Relaxed structures from a DFT study of these cases:
- C on O's site with added H near the interface of amorphous SiO2 on amorphous InGaZnO4 (model 2)
- C on O's site near the interface of amorphous SiO2 on amorphous InGaZnO4 (model 2)

They can include metastable forms and reference structures, such as a clean host or a free molecule. Learned potentials proposed many of the starting structures, and made any amorphous part.

A periodic cell (CGa20HIn20O149Si35Zn20, charge +3), relaxed in r2SCAN:
246
Lattice="11 0 0 0 11 0 0 0 26.7144" pbc="T T T"
O 4.711 3.236 0.047
In 10.953 9.064 0.008
In 8.425 5.901 0.117
O 3.48 9.098 0.121
Zn 8.994 1.217 0.202
O 6.979 1.552 0.213
Zn 10.742 3.569 0.575
O 7.211 4.054 0.602
O 6.67 6.975 0.735
Zn 5.84 0.228 0.886
O 6.729 9.541 0.9
O 9.682 10.577 0.941
Ga 2.502 10.545 1.067
Zn 2.642 7.614 1.222
O 9.69 7.834 1.247
Zn 2.35 2.569 1.718
O 3.924 6.288 1.71
O 4.182 0.111 1.751
O 1.418 9.215 1.824
O 9.619 2.473 1.875
O 1.048 4.13 1.977
O 9.105 5.381 2.102
O 1.552 0.876 2.154
In 8.445 9.271 2.212
Zn 10.709 6.634 2.318
Zn 10.54 0.701 2.38
In 7.901 3.499 2.57
In 5.703 6.705 2.572
O 1.457 6.883 2.986
O 3.408 3.306 3.11
In 2.787 5.273 3.148
O 6.617 2.066 3.362
O 7.447 7.694 3.427
Ga 4.56 10.299 3.391
O 8.967 10.847 3.51
O 6.755 5.133 3.633
Ga 1.628 8.639 3.635
In 0.009 3.563 3.667
O 3.531 8.804 3.745
Ga 8.496 6.058 3.807
O 6.352 10.229 3.753
Zn 4.835 2.426 3.996
Zn 1.932 0.825 4.157
O 3.842 0.65 4.449
Ga 7.386 0.702 4.362
O 0.266 1.714 4.449
O 9.161 4.128 4.384
O 10.022 6.872 4.428
O 4.415 6.281 4.463
O 0.913 10.035 4.652
O 1.5 4.696 5.041
Zn 10.134 0.132 5.122
Zn 6.89 8.708 5.082
Ga 5.77 5.2 5.301
Ga 3.721 7.737 5.482
O 8.652 1.357 5.613
O 4.632 3.684 5.612
O 1.795 7.812 5.603
Ga 2.788 3.716 6
In 0.268 6.355 6.009
O 5.054 9.008 5.997
O 6.676 6.804 6.14
O 8.32 9.555 6.092
O 6.184 0.997 6.162
In 9.05 3.267 6.341
In 4.352 0.03 6.407
O 2.54 1.892 6.431
O 7.1 4.295 6.376
Ga 1.105 9.507 6.498
O 0.003 0.012 6.97
O 9.6 5.354 7.049
Zn 6.118 2.756 7.115
Zn 7.844 0.432 7.195
O 3.959 6.774 7.156
Ga 0.917 1.544 7.328
Ga 7.786 5.848 7.274
O 2.709 9.95 7.265
O 10.859 3.029 7.415
Zn 5.601 7.761 7.53
Ga 9.105 8.848 7.541
O 10.915 8.407 7.59
O 2.734 4.19 7.788
O 7.964 2.348 8.087
O 1.051 6.235 8.317
Zn 3.383 2.389 8.358
Ga 2.908 5.937 8.352
O 8.354 7.387 8.44
O 4.525 0.585 8.5
Zn 10.968 4.613 8.491
O 8.448 10.226 8.685
O 5.235 3.073 8.829
O 1.741 1.522 9.043
O 6.788 5.476 8.952
O 5.463 8.771 9.106
In 3.597 9.779 9.135
Ga 0.673 7.87 9.367
Ga 8.515 2.812 9.747
O 2.608 7.936 9.675
Zn 9.95 10.829 9.812
Ga 5.472 4.56 9.945
Ga 8.23 6.155 9.914
O 9.299 4.596 9.987
O 3.83 5.583 10.05
O 9.962 1.744 10.084
In 7.171 9.244 10.115
O 0.426 9.621 10.198
In 5.228 1.391 10.311
Ga 0.703 2.26 10.339
O 1.104 4.092 10.461
O 10.697 7.056 10.796
O 7.286 2.196 11.047
O 3.579 10.901 11.004
O 4.477 3.267 11.234
Ga 3.514 7.276 11.203
O 7.886 7.467 11.171
Ga 2.821 4.328 11.302
O 6.175 10.713 11.339
Zn 10.7 5.181 11.406
O 8.839 10.072 11.356
O 6.538 4.957 11.584
In 1.632 10.423 11.705
O 0.928 1.351 11.881
O 5.173 7.861 11.878
In 9.697 8.36 12.15
O 2.597 6.037 12.302
In 7.76 0.592 12.447
Zn 6.146 3.321 12.449
O 2.766 8.722 12.369
In 4.615 9.797 12.563
In 6.623 6.657 12.725
O 2.412 3.564 12.917
C 10.222 4.987 13.344
Zn 1.717 7.436 13.396
O 6.309 1.85 13.603
O 0.284 8.763 13.562
O 8.812 7.06 13.659
In 1.385 2.002 13.813
O 9.373 4.16 13.796
O 1.772 10.925 13.869
O 8.514 10.584 14.017
H 10.851 5.429 14.146
O 5.02 5.784 14.212
In 3.063 4.916 14.316
O 5.33 10.529 14.286
O 10.541 2.115 14.666
Si 0.89 9.847 14.69
Si 5.452 1.047 14.768
O 3.957 1.706 14.945
O 6.737 7.476 14.895
O 2.11 6.584 15.175
Si 8.373 7.384 15.209
Si 9.687 3.254 15.309
O 2.022 3.358 15.405
Si 5.346 6.82 15.444
O 4.249 7.99 15.532
Si 9.123 10.316 15.467
O 10.723 10.517 15.522
O 1.864 9.085 15.71
O 8.246 2.76 15.811
O 8.888 8.745 15.828
Si 3.286 2.643 16.1
Si 2.731 7.805 16.11
O 6.161 1.26 16.212
O 8.637 6.196 16.246
O 4.322 3.899 16.274
O 10.346 4.32 16.323
O 8.523 0.215 16.644
Si 7.655 1.551 16.766
O 5.517 6.1 16.86
Si 9.554 5.363 17.32
O 2.831 1.842 17.374
Si 4.965 4.729 17.529
O 2.786 7.608 17.681
O 6.15 3.907 18.154
O 10.501 6.326 18.182
O 7.776 2.007 18.302
O 8.659 4.527 18.339
O 0.577 0.829 18.361
O 3.79 4.951 18.581
Si 1.874 1.784 18.678
Si 7.536 3.504 18.869
O 1.366 3.235 19.173
Si 2.681 7.964 19.274
O 9.821 9.79 19.296
Si 10.792 0.076 19.582
O 3.095 9.488 19.57
O 1.181 7.606 19.714
O 2.866 1.128 19.766
Si 10.899 6.635 19.753
Si 3.883 5.445 20.142
O 3.686 7.038 20.114
O 9.89 1.179 20.371
O 7.444 3.599 20.457
O 0.208 5.212 20.478
O 9.751 7.479 20.531
Si 2.575 10.716 20.5
Si 1.292 4.004 20.612
O 0.977 10.57 20.576
O 5.354 5.17 20.668
Si 9.278 9.027 20.67
O 2.734 4.666 20.95
O 7.684 9.078 21.012
Si 6.465 4.366 21.504
O 0.988 2.888 21.745
Si 9.36 0.648 21.82
O 7.739 0.589 21.902
O 9.822 10.045 21.868
O 3.194 10.809 21.958
Si 7.189 10.071 22.232
O 5.697 3.229 22.339
O 5.593 9.958 22.3
O 7.25 5.445 22.368
O 10.018 1.589 22.95
Si 4.36 10.678 23.047
Si 0.454 2.319 23.161
O 9.585 5.05 23.413
O 8.724 7.452 23.368
O 4.897 1.08 23.646
Si 8.215 5.918 23.569
Si 5.237 2.646 23.742
O 7.786 9.8 23.723
O 1.361 1.271 24.035
O 0.466 3.539 24.206
O 3.869 3.374 24.271
O 0.915 6.059 24.295
O 3.744 9.849 24.278
Si 8.814 8.721 24.37
Si 10.753 4.944 24.492
O 6.411 2.95 24.831
O 10.27 9.205 24.799
O 3.215 7.309 24.863
O 7.551 5.695 24.995
Si 3.95 8.673 25.346
Si 2.01 6.39 25.433
O 5.546 8.411 25.426
Si 1.156 1.304 25.651
Si 3.404 3.556 25.797
O 8.125 8.266 25.801
O 2.661 4.971 26.006
O 10.221 4.956 26.05
O 10.738 1.884 26.192
O 2.336 2.368 26.317
O 1.457 10.838 26.262
Si 6.333 3.014 26.445
Si 6.689 8.314 26.529
O 1.256 7.194 26.624

A periodic cell (CGa20HIn20O149Si35Zn20, charge +4, net moment 1 μB), relaxed in r2SCAN:
246
Lattice="11 0 0 0 11 0 0 0 26.7144" pbc="T T T"
O 1.277 6.915 0.081
O 3.603 9.115 0.134
In 10.932 9.126 0.064
Zn 8.967 1.165 0.193
O 6.974 1.379 0.221
Zn 10.739 3.448 0.484
O 7.215 3.874 0.558
O 6.622 6.832 0.701
Zn 5.845 0.06 0.945
O 6.792 9.42 0.86
O 9.681 10.592 0.993
Zn 2.775 7.666 1.147
Ga 2.549 10.53 1.075
O 9.862 7.911 1.398
Zn 2.416 2.549 1.639
Zn 10.966 6.335 1.622
O 3.862 6.27 1.736
O 4.197 0.065 1.819
O 1.041 4.16 1.85
O 1.507 9.113 1.768
O 9.626 2.465 1.856
O 9.089 5.407 1.971
O 1.574 0.863 2.09
In 8.48 9.249 2.244
Zn 10.519 0.687 2.436
In 7.935 3.522 2.604
In 5.663 6.698 2.574
O 3.432 3.309 3.034
In 2.766 5.259 3.174
O 1.143 6.71 3.231
O 6.63 2.122 3.411
O 7.346 7.755 3.351
In 0.05 3.441 3.522
Ga 4.538 10.247 3.483
O 8.924 10.832 3.55
O 6.816 5.171 3.607
Ga 8.521 6.204 3.606
Ga 1.557 8.537 3.57
O 3.48 8.726 3.694
O 6.342 10.257 3.754
Zn 4.819 2.431 3.985
Zn 1.92 0.73 4.097
O 0.237 1.603 4.325
O 9.321 4.173 4.324
Ga 7.35 0.727 4.404
O 3.811 0.65 4.469
O 4.452 6.262 4.453
O 0.915 9.961 4.568
O 9.557 7.125 4.755
O 1.56 4.553 4.978
Zn 10.08 0.067 5.133
Zn 6.931 8.721 5.103
Ga 5.859 5.228 5.306
In 0.231 6.238 5.404
Ga 3.703 7.737 5.438
O 8.648 1.362 5.635
O 4.672 3.717 5.639
O 1.762 7.748 5.611
O 5.018 9.041 5.911
Ga 2.844 3.674 6.064
O 6.181 1.017 6.184
O 6.708 6.832 6.2
O 8.291 9.59 6.223
In 9.142 3.252 6.299
O 7.234 4.329 6.337
Ga 1.144 9.468 6.429
In 4.318 0.126 6.465
O 2.57 1.893 6.518
O 9.833 5.267 6.941
O 0.025 10.969 6.855
Zn 6.187 2.808 7.1
O 3.886 6.788 7.103
Zn 7.837 0.402 7.249
Ga 8.014 5.905 7.174
O 2.715 9.967 7.256
Ga 0.946 1.439 7.358
O 10.856 2.897 7.509
Zn 5.538 7.794 7.471
O 10.997 8.508 7.643
Ga 9.146 8.854 7.635
O 2.52 4.256 7.822
O 7.973 2.297 8.123
Zn 0.303 4.596 8.215
Ga 2.894 5.999 8.374
O 8.754 7.219 8.438
O 4.478 0.775 8.549
Zn 3.251 2.531 8.681
O 5.329 3.298 8.777
O 8.33 10.103 8.832
O 6.978 5.537 8.884
O 1.096 6.196 8.939
O 5.369 8.882 8.973
O 1.679 1.252 9.076
In 3.562 9.985 9.181
Ga 0.71 7.977 9.257
Ga 8.536 2.766 9.771
Ga 5.515 4.827 9.765
O 4.047 5.968 9.845
Ga 8.376 6.104 9.922
O 2.465 8.261 9.86
Zn 9.624 10.724 10.13
O 9.896 1.602 10.194
In 5.357 1.662 10.241
In 6.874 9.243 10.264
O 9.159 4.462 10.421
Ga 0.701 1.877 10.452
O 10.863 9.154 10.534
O 3.727 2.917 10.643
O 0.978 3.667 10.852
O 7.276 2.301 11.127
O 7.925 7.426 11.141
O 3.255 10.731 11.111
Ga 3.542 7.272 11.173
O 5.871 10.896 11.253
Ga 2.666 4.002 11.584
O 6.101 4.984 11.574
O 10.503 6.7 11.565
O 8.397 10.055 11.622
O 5.203 8.156 11.745
In 1.456 9.956 11.726
O 0.729 0.922 12.022
Zn 10.419 4.079 11.951
O 2.928 5.761 12.253
C 0.072 6.046 12.407
In 9.44 8.513 12.414
In 7.317 0.613 12.595
Zn 6.879 3.605 12.617
In 6.447 6.749 12.58
O 2.734 8.368 12.552
In 4.307 9.935 12.724
O 2.699 3.346 13.303
Zn 1.555 7.079 13.418
O 0.278 8.911 13.425
O 6.125 2.2 13.648
O 10.494 3.182 13.699
In 1.256 1.819 13.811
O 8.333 4.521 13.806
H 8.402 5.51 13.836
O 8.28 7.152 13.773
O 8.799 0.62 13.939
O 2.212 10.688 13.88
O 5.652 10.746 14.062
In 3.451 4.974 14.284
O 5.255 6.197 14.279
Si 1.038 9.845 14.602
Si 5.542 1.208 14.813
Si 9.477 3.759 14.828
O 8.989 9.217 14.987
O 10.98 10.949 15.129
O 4.019 1.524 15.221
O 2.213 6.447 15.169
Si 9.348 10.803 15.173
Si 8.204 7.846 15.291
O 1.613 2.574 15.645
Si 5.31 7.168 15.628
O 6.635 8.066 15.576
O 4.07 8.203 15.605
O 8.622 2.722 15.67
O 10.095 4.86 15.843
O 1.497 8.872 15.782
O 6.452 1.298 16.136
Si 2.589 7.739 16.131
Si 3.095 2.441 16.181
O 3.918 3.951 16.164
O 8.845 6.991 16.453
O 8.827 0.286 16.611
Si 7.94 1.635 16.668
O 5.193 6.143 16.856
Si 9.513 5.678 17.153
Si 4.728 4.702 17.44
O 3.074 1.939 17.68
O 2.639 7.502 17.692
O 6 3.849 17.857
O 8.393 4.824 17.916
O 7.952 2.216 18.154
O 10.603 6.19 18.203
O 0.671 0.778 18.417
Si 7.452 3.69 18.583
O 3.683 4.841 18.623
Si 1.936 1.762 18.818
O 1.337 3.193 19.257
Si 2.626 7.908 19.274
O 9.826 9.745 19.284
O 3.031 9.447 19.498
Si 10.811 0.021 19.593
Si 10.886 6.554 19.781
O 1.165 7.528 19.815
O 2.835 1.084 19.975
O 3.687 7.006 20.067
O 7.406 3.775 20.172
Si 3.818 5.409 20.156
O 9.894 1.108 20.391
O 9.704 7.41 20.482
Si 2.539 10.601 20.54
O 0.132 5.149 20.557
Si 9.276 8.966 20.647
O 0.944 10.463 20.617
Si 1.248 3.975 20.676
O 5.278 5.138 20.695
O 2.668 4.686 21.012
O 7.687 9 21.002
Si 6.516 4.396 21.378
Si 9.358 0.565 21.834
O 0.97 2.849 21.8
O 7.739 0.492 21.95
O 9.808 9.958 21.875
O 3.168 10.517 21.991
O 7.374 5.489 22.161
O 5.926 3.22 22.303
O 5.62 9.81 22.315
Si 7.211 9.959 22.252
O 10.002 1.511 22.974
Si 4.391 10.576 23.009
Si 0.434 2.243 23.185
O 4.914 1.044 23.417
O 9.613 4.939 23.379
O 8.855 7.357 23.373
Si 8.257 5.846 23.453
Si 5.341 2.571 23.635
O 7.794 9.655 23.752
O 1.357 1.175 24.014
O 3.972 3.297 24.19
O 0.468 3.451 24.26
O 3.839 9.859 24.342
O 0.918 5.989 24.36
Si 8.858 8.611 24.391
Si 10.755 4.867 24.485
O 6.465 2.745 24.805
O 7.466 5.558 24.807
O 10.279 9.167 24.853
O 3.143 7.317 24.966
O 5.582 8.273 25.401
Si 4.007 8.638 25.352
Si 2.034 6.262 25.492
Si 1.172 1.204 25.626
Si 3.464 3.427 25.705
O 8.174 8.053 25.806
O 2.76 4.856 25.944
O 10.174 4.897 26.037
O 10.747 1.766 26.176
O 2.363 2.275 26.247
O 1.485 10.744 26.257
Si 6.339 2.816 26.413
Si 6.723 8.184 26.513
O 4.728 3.071 26.709
In 8.249 5.662 26.677

A periodic cell (CGa20HIn20O149Si35Zn20, charge +4, net moment 1 μB), relaxed in r2SCAN:
246
Lattice="11 0 0 0 11 0 0 0 26.7144" pbc="T T T"
O 4.752 3.039 0.028
In 10.954 9.126 0.021
O 1.315 6.896 0.085
O 3.615 9.118 0.093
Zn 9.003 1.178 0.219
O 7.015 1.382 0.272
Zn 10.775 3.451 0.503
O 7.232 3.893 0.568
O 6.637 6.825 0.665
O 6.863 9.418 0.826
Zn 5.887 0.037 0.951
O 9.734 10.594 0.98
Zn 2.809 7.675 1.143
Ga 2.572 10.53 1.06
O 9.878 7.907 1.338
Zn 10.997 6.359 1.634
Zn 2.441 2.555 1.671
O 3.901 6.28 1.731
O 4.228 0.052 1.796
O 1.539 9.113 1.758
O 9.655 2.474 1.859
O 1.072 4.157 1.867
O 9.12 5.417 1.955
O 1.614 0.862 2.083
In 8.537 9.253 2.235
Zn 10.567 0.699 2.434
In 7.968 3.542 2.601
In 5.706 6.702 2.559
O 3.46 3.329 3.059
In 2.798 5.283 3.176
O 1.189 6.732 3.218
O 7.387 7.764 3.326
O 6.659 2.148 3.406
Ga 4.575 10.265 3.473
O 8.965 10.86 3.522
In 0.081 3.473 3.559
O 6.851 5.187 3.615
Ga 8.565 6.208 3.606
Ga 1.615 8.554 3.565
O 3.536 8.739 3.681
O 6.383 10.281 3.73
Zn 4.859 2.459 4.009
Zn 1.966 0.762 4.101
O 0.27 1.615 4.309
O 9.338 4.221 4.326
Ga 7.395 0.749 4.373
O 3.86 0.668 4.453
O 4.491 6.283 4.452
O 0.96 9.987 4.553
O 9.633 7.173 4.689
O 1.58 4.598 4.987
Zn 10.098 0.085 5.132
Zn 6.964 8.743 5.075
Ga 5.887 5.259 5.314
In 0.271 6.302 5.433
Ga 3.763 7.759 5.443
O 8.678 1.414 5.605
O 1.836 7.779 5.588
O 4.706 3.743 5.656
O 5.056 9.08 5.916
Ga 2.872 3.708 6.061
O 8.369 9.627 6.116
O 6.205 1.065 6.194
O 6.75 6.887 6.182
In 9.134 3.316 6.304
O 2.604 1.911 6.447
O 7.226 4.385 6.386
Ga 1.195 9.512 6.399
In 4.344 0.176 6.466
O 0.064 0.005 6.859
O 9.813 5.352 6.963
O 3.961 6.803 7.119
Zn 7.871 0.471 7.207
Zn 6.192 2.845 7.161
Ga 8.005 5.964 7.217
Ga 0.982 1.504 7.306
O 2.749 10.007 7.262
O 10.923 2.992 7.39
Zn 5.592 7.837 7.478
O 0.045 8.476 7.532
Ga 9.218 8.898 7.531
O 2.577 4.284 7.818
O 8.014 2.392 8.096
Zn 0.321 4.663 8.186
Ga 2.937 6.04 8.388
O 8.704 7.351 8.455
O 4.527 0.798 8.579
Zn 3.314 2.589 8.7
O 8.452 10.21 8.692
O 5.386 3.282 8.895
O 6.952 5.658 8.936
O 1.121 6.261 8.881
O 1.706 1.392 9.024
O 5.472 8.915 8.995
Ga 0.837 8.073 9.179
In 3.636 9.983 9.172
O 2.651 8.177 9.717
Ga 8.522 2.845 9.77
Ga 5.555 4.845 9.826
O 3.977 5.825 9.931
Zn 9.857 10.836 9.896
Ga 8.373 6.244 9.96
O 9.951 1.74 10.075
In 7.08 9.33 10.131
O 0.158 9.401 10.306
In 5.287 1.621 10.374
Ga 0.733 2.084 10.368
O 9.105 4.569 10.428
O 3.644 2.875 10.706
O 0.969 3.866 10.823
O 7.31 2.284 11.134
O 3.344 10.803 11.09
Ga 3.539 7.293 11.171
O 7.896 7.561 11.197
O 5.985 10.815 11.304
O 8.629 10.261 11.388
Ga 2.691 4.179 11.504
O 10.429 6.973 11.538
O 6.062 4.96 11.652
O 5.168 8.011 11.82
In 1.471 10.182 11.775
O 0.77 1.132 11.929
Zn 10.39 4.266 11.938
O 2.836 5.915 12.275
C 10.935 6.252 12.357
O 2.65 8.532 12.494
In 7.472 0.602 12.559
In 9.24 8.775 12.641
In 4.422 9.84 12.598
Zn 6.921 3.58 12.662
In 6.529 6.689 12.677
O 2.674 3.552 13.259
Zn 1.453 7.272 13.374
O 6.138 1.996 13.524
O 0.168 9.05 13.473
O 10.372 3.103 13.583
In 1.297 2.026 13.718
O 8.178 4.444 13.869
O 8.2 7.374 13.853
O 8.434 10.405 14.012
O 1.891 10.97 13.971
O 5.319 10.666 14.198
In 3.416 5.167 14.262
O 5.253 6.268 14.395
Si 5.327 1.187 14.716
Si 9.242 3.56 14.661
Si 0.831 10.005 14.69
O 3.839 1.78 15.01
O 2.127 6.604 15.12
O 10.652 10.894 15.349
O 8.578 2.377 15.531
Si 8.191 7.575 15.484
Si 9.139 10.315 15.481
O 1.495 2.954 15.596
O 4.056 8.292 15.645
Si 5.275 7.238 15.745
O 9.252 8.731 15.825
O 1.499 9.045 15.78
O 10.226 4.386 15.93
O 6.679 7.998 15.858
H 0.132 3.921 15.985
O 6.164 1.392 16.082
Si 2.991 2.638 16.099
Si 2.542 7.871 16.102
O 3.863 4.083 16.194
O 8.604 6.254 16.288
O 8.342 0.038 16.645
Si 7.68 1.499 16.602
O 5.004 6.271 16.997
Si 9.555 5.374 17.229
Si 4.772 4.745 17.445
O 2.942 1.909 17.497
O 6.197 4.037 17.573
O 2.516 7.54 17.651
O 7.738 2.057 18.096
O 10.617 6.182 18.098
O 8.709 4.438 18.177
O 0.614 0.774 18.369
Si 7.404 3.559 18.56
Si 1.904 1.737 18.724
O 3.917 4.602 18.772
O 1.332 3.176 19.192
Si 2.596 7.871 19.241
O 9.839 9.729 19.245
O 3.022 9.394 19.526
Si 10.797 0.018 19.573
Si 10.862 6.516 19.723
O 2.865 1.053 19.817
O 1.153 7.463 19.823
O 3.688 6.929 19.932
O 7.08 3.672 20.099
Si 3.822 5.359 20.224
O 9.863 1.09 20.369
O 9.664 7.38 20.378
O 0.05 5.084 20.457
Si 2.556 10.617 20.493
Si 1.194 3.938 20.625
Si 9.264 8.943 20.594
O 0.957 10.508 20.59
O 2.572 4.704 20.985
O 5.167 5.204 21.041
O 7.679 8.985 20.955
Si 6.442 4.325 21.439
O 0.94 2.8 21.743
Si 9.359 0.53 21.82
O 9.816 9.921 21.824
O 7.742 0.459 21.939
O 3.206 10.648 21.935
O 7.489 5.321 22.108
Si 7.206 9.926 22.222
O 5.933 3.101 22.343
O 5.613 9.789 22.276
O 10.017 1.466 22.958
Si 4.392 10.546 22.997
Si 0.449 2.207 23.161
O 9.706 4.929 23.346
O 8.849 7.313 23.302
Si 8.316 5.777 23.412
O 4.953 0.954 23.547
Si 5.363 2.497 23.699
O 7.804 9.603 23.707
O 1.369 1.144 24
O 3.996 3.245 24.219
O 0.522 3.422 24.223
O 3.77 9.735 24.237
Si 8.872 8.555 24.339
O 0.987 5.954 24.366
Si 10.818 4.838 24.479
O 6.496 2.716 24.847
O 7.529 5.491 24.767
O 10.294 9.109 24.802
O 3.226 7.232 24.999
Si 4.028 8.603 25.329
O 5.619 8.32 25.376
Si 2.082 6.218 25.52
Si 1.186 1.193 25.617
Si 3.489 3.384 25.734
O 8.193 7.997 25.755
O 2.779 4.804 25.984
O 10.211 4.868 26.015
O 10.771 1.775 26.165
O 1.49 10.728 26.244
O 2.389 2.232 26.252
Si 6.367 2.805 26.453
Si 6.758 8.181 26.487
In 8.286 5.663 26.652

A periodic cell (CGa20HIn20O149Si35Zn20, net moment 1 μB), relaxed in r2SCAN:
246
Lattice="11 0 0 0 11 0 0 0 26.7144" pbc="T T T"
O 4.77 3.143 0.001
In 8.416 5.76 0.068
In 0.024 9.013 0.055
O 3.55 9.048 0.137
Zn 9.04 1.137 0.231
O 7.007 1.426 0.179
O 7.253 3.939 0.534
Zn 10.75 3.491 0.612
O 6.716 6.886 0.713
O 6.857 9.468 0.891
Zn 5.936 0.144 1.026
O 9.777 10.527 0.977
Ga 2.564 10.512 1.099
Zn 2.701 7.57 1.255
O 9.763 7.79 1.28
O 3.992 6.237 1.694
O 4.247 0.032 1.791
O 9.555 2.393 1.77
Zn 2.359 2.539 1.758
O 1.462 9.168 1.805
O 1.033 4.069 2.012
O 9.091 5.32 2.076
O 1.638 0.831 2.152
Zn 10.739 6.531 2.33
In 8.535 9.213 2.261
Zn 10.583 0.722 2.438
In 7.925 3.439 2.579
In 5.759 6.655 2.586
O 1.511 6.83 2.937
O 3.526 3.314 3.011
In 2.865 5.248 3.186
O 6.621 1.999 3.326
O 7.5 7.639 3.446
Ga 4.577 10.249 3.465
O 8.956 10.821 3.52
Ga 1.629 8.588 3.631
O 6.782 5.075 3.659
O 3.539 8.743 3.685
O 6.385 10.188 3.733
In 0.088 3.613 3.808
Ga 8.528 5.984 3.828
Zn 4.853 2.39 4.015
O 0.173 1.635 4.236
Zn 1.932 0.826 4.258
Ga 7.383 0.672 4.394
O 9.165 4.078 4.395
O 4.476 6.259 4.427
O 10.102 6.742 4.409
O 3.877 0.626 4.474
O 0.924 10.014 4.611
Zn 10.091 0.095 5.139
O 1.578 4.654 5.068
Zn 6.913 8.683 5.105
Ga 5.778 5.179 5.351
Ga 3.731 7.722 5.429
O 1.809 7.788 5.543
O 8.642 1.369 5.62
O 4.633 3.637 5.612
O 5.033 9.03 5.922
Ga 2.805 3.599 6.075
In 0.278 6.328 6.109
O 8.359 9.564 6.071
O 6.181 0.986 6.193
O 2.353 1.802 6.231
O 6.69 6.809 6.183
In 9.035 3.278 6.408
O 7.074 4.302 6.449
In 4.327 0.078 6.488
Ga 1.111 9.491 6.455
O 10.981 10.972 6.924
O 3.986 6.692 7.027
O 9.584 5.336 7.12
Zn 7.848 0.425 7.239
Zn 6.117 2.736 7.209
O 2.703 9.925 7.251
Ga 0.877 1.509 7.365
O 10.886 3.05 7.422
Ga 7.791 5.877 7.369
Zn 5.532 7.807 7.489
O 10.925 8.336 7.485
Ga 9.114 8.88 7.557
O 2.836 4.084 7.842
O 7.992 2.289 8.094
O 1.108 6.118 8.204
Ga 2.984 5.889 8.302
O 8.408 7.435 8.46
O 4.422 0.719 8.56
Zn 10.96 4.55 8.706
O 8.371 10.183 8.723
Zn 3.327 2.496 8.832
O 1.667 1.403 9.039
O 5.464 3.131 8.999
O 5.389 8.901 8.982
O 7.106 5.444 9.093
In 3.485 9.862 9.182
Ga 0.686 7.815 9.252
O 2.567 7.891 9.592
Ga 8.559 2.726 9.761
O 4.082 5.77 9.824
Ga 5.615 4.721 9.89
Zn 9.846 10.638 9.941
O 9.939 1.552 10.046
Ga 8.671 6.194 9.956
O 9.383 4.388 10.103
O 0.386 9.497 10.117
In 7.051 9.1 10.162
In 5.292 1.45 10.392
Ga 0.668 2.039 10.417
O 10.541 6.76 10.366
O 0.996 3.853 10.745
O 3.696 2.768 10.807
Ga 3.563 7.223 11.073
O 3.353 10.77 11.061
O 7.392 2.223 11.159
O 7.801 7.31 11.185
O 6.062 10.715 11.316
Ga 2.706 4.078 11.534
O 8.701 9.899 11.463
O 6.003 4.834 11.745
O 5.175 8.014 11.699
In 1.448 10.173 11.808
C 10.683 6.573 11.896
O 0.754 1.142 11.994
Zn 10.553 4.614 12.025
O 2.989 5.823 12.2
In 7.673 0.487 12.439
O 2.685 8.48 12.382
In 9.434 8.22 12.515
In 6.394 6.655 12.639
In 4.421 9.808 12.591
Zn 6.83 3.437 12.687
Zn 1.304 7.163 12.885
O 2.549 3.561 13.306
O 0.209 9.216 13.421
O 6.275 1.839 13.539
O 10.377 3.265 13.65
In 1.206 2.021 13.804
H 8.214 5.4 14.034
O 8.063 7.134 13.988
O 1.997 10.997 14.014
O 8.098 4.419 14.069
O 8.32 10.64 14.148
In 3.288 5.212 14.259
O 5.244 10.565 14.26
O 5.168 6.299 14.406
Si 5.457 1.075 14.738
Si 0.866 10.059 14.663
Si 9.379 3.653 14.867
O 1.964 6.673 14.94
O 4.046 1.817 15.056
O 10.691 10.975 15.309
Si 8.053 7.668 15.546
Si 9.173 10.403 15.463
O 8.666 2.429 15.634
O 3.922 8.288 15.627
O 1.587 2.725 15.679
Si 5.189 7.302 15.723
O 9.191 8.789 15.719
O 6.535 8.171 15.812
O 1.405 9.096 15.831
O 10.022 4.679 15.954
Si 2.39 7.851 15.994
O 6.316 1.244 16.103
Si 3.101 2.583 16.108
O 3.838 4.127 16.201
O 8.344 6.5 16.604
Si 7.799 1.488 16.667
O 8.569 0.085 16.79
O 5.016 6.326 17
Si 9.433 5.492 17.246
Si 4.777 4.789 17.409
O 6.193 4.052 17.535
O 3.135 1.942 17.573
O 2.403 7.455 17.555
O 10.524 6.278 18.136
O 7.733 2.099 18.153
O 8.672 4.521 18.265
O 0.731 0.8 18.386
Si 7.382 3.613 18.565
Si 2.031 1.764 18.737
O 3.987 4.643 18.786
Si 2.549 7.883 19.111
O 1.448 3.19 19.228
O 9.899 9.763 19.266
O 2.97 9.421 19.367
Si 10.87 0.054 19.56
Si 10.852 6.552 19.72
O 3.684 7.007 19.828
O 1.151 7.498 19.806
O 2.936 1.048 19.875
O 7.005 3.745 20.105
Si 3.86 5.457 20.191
O 9.94 1.135 20.353
O 0.097 5.114 20.445
O 9.703 7.427 20.464
Si 2.595 10.579 20.454
Si 1.264 3.992 20.628
Si 9.319 8.995 20.621
O 0.998 10.523 20.605
O 2.626 4.797 20.982
O 5.2 5.398 21.041
O 7.729 9.067 20.976
Si 6.403 4.418 21.448
Si 9.428 0.596 21.809
O 1.025 2.867 21.767
O 9.866 9.987 21.842
O 7.807 0.544 21.928
O 3.259 10.454 21.889
O 7.472 5.315 22.214
Si 7.277 10.015 22.248
O 5.783 3.209 22.305
O 5.69 9.869 22.344
O 10.085 1.533 22.94
Si 4.401 10.567 23.006
Si 0.518 2.266 23.179
O 8.797 7.368 23.329
O 4.834 1.057 23.439
O 9.719 4.988 23.39
Si 8.322 5.816 23.495
Si 5.264 2.584 23.674
O 7.896 9.716 23.722
O 1.423 1.201 24.023
O 3.923 3.333 24.239
O 0.553 3.476 24.233
O 1.01 5.996 24.302
O 3.833 9.828 24.311
Si 8.901 8.611 24.369
Si 10.848 4.886 24.512
O 6.44 2.777 24.782
O 10.35 9.084 24.818
O 7.605 5.559 24.889
O 3.298 7.277 24.856
Si 2.104 6.348 25.441
O 5.626 8.373 25.435
Si 4.029 8.635 25.372
Si 1.22 1.244 25.653
Si 3.463 3.492 25.777
O 8.189 8.119 25.773
O 2.759 4.926 25.991
O 10.273 4.896 26.047
O 10.794 1.815 26.168
O 2.385 2.326 26.287
O 1.546 10.783 26.255
Si 6.377 2.878 26.404
Si 6.772 8.242 26.538
O 1.339 7.143 26.618
